DFT results

Task: estimate the DFT (r2SCAN) result for the Co-Ni-Cu-Al compound CoNiCuAl3 (Amm2) (+3% [100]/[001] shear strain).
Answer: avg. NN distance r_NN 2.438 Å, shortest bond length from Ni to its first coordination sphere 2.426 Å and maximum distance from Ni to its first-shell neighbors 2.546 Å

Task: estimate the DFT (PBEsol) result for OsGe (osmium germanide) (P2_13) (lattice fixed to that of OsSi).
Answer: avg. NN distance r_NN 2.416 Å and mean bond length between the Ge site and its 4 nearest neighbours 2.441 Å

Task: estimate the DFT (PBE) result for ScAlO3 (scandium aluminum oxide) (Cm) (+2% biaxial strain in (100), no Poisson relaxation).
Answer: avg. NN distance r_NN 1.895 Å, shortest bond length from O to its first coordination sphere 1.846 Å and maximum distance from O to its first-shell neighbors 2.219 Å

Q: What does DFT (PBE) give for HfNiGe (hafnium nickel germanide) (P4/nmm) (lattice fixed to that of PdNiGe)?
A: The avg. NN distance r_NN is 2.464 Å and the mean bond length between the Hf site and its 13 nearest neighbours is 2.893 Å.

Q: What does DFT (PBEsol) give for Ag6BiSbO8 (P2) (lattice fixed to that of Na6BiSbO8)?
A: The avg. NN distance r_NN is 2.149 Å and the first-shell ⟨d⟩ at the Ag site is 2.394 Å.

Task: estimate the DFT (PBE) result for Li2ScTaS4 (lithium scandium tantalum sulfide) (P2/m) (lattice fixed to that of Li2ScTaSe4).
Answer: avg. NN distance r_NN 2.629 Å and mean bond length between the S site and its 6 nearest neighbours 2.699 Å

Q: What does DFT (r2SCAN) give for Al5PAs4 (Cm) (on the lattice of Ga5PAs4)?
A: The avg. NN distance r_NN is 2.419 Å and the mean bond length between the Al site and its 4 nearest neighbours is 2.435 Å.

Q: What does DFT (PBEsol) give for In3NAs2 (Imm2) (+3% biaxial strain in (001), no Poisson relaxation)?
A: The avg. NN distance r_NN is 2.364 Å, the shortest bond length from As to its first coordination sphere is 2.643 Å and the maximum distance from As to its first-shell neighbors is 2.707 Å.

Q: What does DFT (PBEsol) give for BaCd2Sb2 (barium cadmium antimonide) (Cmc2_1) (lattice fixed to that of BaCa2Sb2)?
A: The avg. NN distance r_NN is 3.029 Å and the first-shell ⟨d⟩ at the Cd site is 3.433 Å.

Q: What does DFT (PBE) give for the Ir-Ag compound IrAg (P-6m2) (lattice fixed to that of CoAg)?
A: The avg. NN distance r_NN is 2.716 Å and the mean bond length between the Ir site and its 12 nearest neighbours is 2.749 Å.

Task: estimate the DFT (PBE) result for Cs2AgGaBr6 (Fm-3m) (on the lattice of Cs2AgInBr6).
Answer: avg. NN distance r_NN 2.936 Å and mean bond length between the Ga site and its 6 nearest neighbours 2.636 Å

Task: estimate the DFT (PBEsol) result for CaCu5-type YCo5 (-1.5% biaxial strain in (0001), no Poisson relaxation).
Answer: avg. NN distance r_NN 2.440 Å, shortest bond length from Y to its first coordination sphere 2.745 Å and maximum distance from Y to its first-shell neighbors 3.073 Å

Q: What does DFT (PBEsol) give for Heusler MnRu2Si (Fm-3m) (+3% biaxial strain in (001), no Poisson relaxation)?
A: The avg. NN distance r_NN is 2.583 Å, the shortest bond length from Si to its first coordination sphere is 2.583 Å and the maximum distance from Si to its first-shell neighbors is 2.583 Å.

Task: estimate the DFT (PBEsol) result for PtNi3Si4 (platinum nickel silicide) (R3) (-4.5% biaxial strain in (0001), no Poisson relaxation).
Answer: avg. NN distance r_NN 2.307 Å, shortest bond length from Pt to its first coordination sphere 2.392 Å and maximum distance from Pt to its first-shell neighbors 2.741 Å

Q: What does DFT (PBE) give for InGaNSb (R3m) (+2.4% biaxial strain in (10-10), no Poisson relaxation)?
A: The avg. NN distance r_NN is 2.230 Å, the shortest bond length from N to its first coordination sphere is 1.962 Å and the maximum distance from N to its first-shell neighbors is 1.962 Å.

Q: What does DFT (PBE) give for ZrNbC2 (zirconium niobium carbide) (R-3m) (uniaxial ε_[0001] = +1.5%, ε_⊥ = 0)?
A: The avg. NN distance r_NN is 2.285 Å, the shortest bond length from C to its first coordination sphere is 2.266 Å and the maximum distance from C to its first-shell neighbors is 2.340 Å.

Task: estimate the DFT (LDA) result for a 2D form of NbTeSe.
Answer: avg. NN distance r_NN 2.627 Å, vertical distance between the top and bottom atoms 3.462 Å, a-axis lattice constant 3.498 Å and mean bond length between the Te site and its 3 nearest neighbours 2.771 Å

Q: What does DFT (LDA) give for In3Ga2Al2P7 (indium gallium aluminum phosphide) (R3m) (+2.4% biaxial strain in (10-10), no Poisson relaxation)?
A: The avg. NN distance r_NN is 2.416 Å, the shortest bond length from Al to its first coordination sphere is 2.384 Å and the maximum distance from Al to its first-shell neighbors is 2.442 Å.

Q: What does DFT (PBE) give for a 2D form of SnSTe?
A: The avg. NN distance r_NN is 2.823 Å, the vertical distance between the top and bottom atoms is 4.036 Å, the a-axis lattice constant is 3.636 Å and the mean bond length between the Sn site and its 3 nearest neighbours is 2.603 Å.

Q: What does DFT (r2SCAN) give for GeNb3C3Sn (Pmm2) (lattice fixed to that of GePb3C3Sn)?
A: The avg. NN distance r_NN is 2.163 Å and the first-shell ⟨d⟩ at the Nb site is 2.184 Å.

Q: What does DFT (LDA) give for a sheet of In2Te3 (+0.75% biaxial strain in its plane)?
A: The avg. NN distance r_NN is 2.891 Å, the vertical distance between the top and bottom atoms is 6.897 Å, the shortest bond length from Te to its first coordination sphere is 2.839 Å and the maximum distance from Te to its first-shell neighbors is 3.098 Å.

Task: estimate the DFT (r2SCAN) result for CdGeCO (P3m1) (lattice fixed to that of SnGeCO).
Answer: avg. NN distance r_NN 2.045 Å and mean bond length between the Cd site and its 4 nearest neighbours 2.231 Å

Q: What does DFT (PBE) give for AlIn2GaN2As2 (P2) (+1.6% uniaxial strain along [010], other dimensions held)?
A: The avg. NN distance r_NN is 2.194 Å, the shortest bond length from In to its first coordination sphere is 2.335 Å and the maximum distance from In to its first-shell neighbors is 2.575 Å.

Task: estimate the DFT (LDA) result for SrTaNb2O6 (strontium tantalum niobium oxide) (Amm2) (uniaxial ε_[001] = +1.6%, ε_⊥ = 0).
Answer: avg. NN distance r_NN 2.034 Å, shortest bond length from Nb to its first coordination sphere 1.920 Å and maximum distance from Nb to its first-shell neighbors 2.171 Å

Task: estimate the DFT (PBE) result for LaYO3 (lanthanum yttrium oxide) (P3m1) (uniaxial ε_[1-100] = +2.4%, ε_⊥ = 0).
Answer: avg. NN distance r_NN 2.341 Å, shortest bond length from La to its first coordination sphere 2.372 Å and maximum distance from La to its first-shell neighbors 2.634 Å

Task: estimate the DFT (r2SCAN) result for the Th-Al compound Th3Al2 (P4/mbm) (+3% biaxial strain in (001), no Poisson relaxation).
Answer: avg. NN distance r_NN 3.110 Å, shortest bond length from Th to its first coordination sphere 3.183 Å and maximum distance from Th to its first-shell neighbors 3.742 Å

Task: estimate the DFT (PBEsol) result for RbYCdN2 (rubidium yttrium cadmium nitride) (P222) (+2.4% biaxial strain in (100), no Poisson relaxation).
Answer: avg. NN distance r_NN 2.503 Å, shortest bond length from Cd to its first coordination sphere 2.384 Å and maximum distance from Cd to its first-shell neighbors 2.385 Å

Task: estimate the DFT (r2SCAN) result for a 2D form of Sn2BiPCl2.
Answer: avg. NN distance r_NN 2.449 Å, vertical distance between the top and bottom atoms 3.789 Å, a-axis lattice constant 4.206 Å, b lattice parameter 7.281 Å and mean bond length between the Bi site and its 3 nearest neighbours 2.883 Å

Q: What does DFT (PBEsol) give for SiC3 (R3m) (+1.5% biaxial strain in (0001), no Poisson relaxation)?
A: The avg. NN distance r_NN is 1.653 Å, the shortest bond length from Si to its first coordination sphere is 1.806 Å and the maximum distance from Si to its first-shell neighbors is 1.894 Å.

Task: estimate the DFT (r2SCAN) result for a sheet of Ga4Se3Te3.
Answer: avg. NN distance r_NN 2.517 Å, vertical distance between the top and bottom atoms 7.977 Å, a-axis lattice constant 3.906 Å, b lattice parameter 6.790 Å and mean bond length between the Ga site and its 6 nearest neighbours 2.798 Å

Q: What does DFT (PBEsol) give for BeS2 (Cccm) (+4.5% biaxial strain in the (001) plane, other dimensions held)?
A: The avg. NN distance r_NN is 2.126 Å, the shortest bond length from S to its first coordination sphere is 2.126 Å and the maximum distance from S to its first-shell neighbors is 2.157 Å.

Q: What does DFT (PBEsol) give for cubic Fe3O4 (uniaxial ε_[001] = +2%, ε_⊥ = 0)?
A: The avg. NN distance r_NN is 1.916 Å, the shortest bond length from O to its first coordination sphere is 1.868 Å and the maximum distance from O to its first-shell neighbors is 2.061 Å.